1. Pt3Pd [Cmmm], on the lattice of Pt3Cu: HISS+SOC calculated band gap Eg 0.00 eV